compound & system & theory & remark & ¹⁷O quadrupole coupling constant (C_Q) [MHz] & η$_Q$ \\
\hline
reduced-density amorphous InGaZnO$_4$ (ρ = 5.53 g cm⁻³) & O atom (bonded to 1 In, 1 Ga and 2 Zn; 2.97 Å from the defect) at an O vacancy (charge 0; the missing O was bonded to 3 In and 1 Zn; nearest metals In at 1.7 Å, Zn at 2.0 Å, In at 2.5 Å, In at 2.9 Å and In at 2.9 Å) & r2SCAN & such values missed their lab check; a learned potential made the glass & -3.33 & 0.33 \\